DFT (PBEsol) run on Sr3Cr2O8 in R-3m finished: electronic DOS in a window of about ±0.4 eV centered on the Fermi energy = 0.382 states/eV per atom, spin polarisation of the electronic states near the Fermi level = 97.93 %, highest spin magnetic moment among all atomic sites = 0.765 μB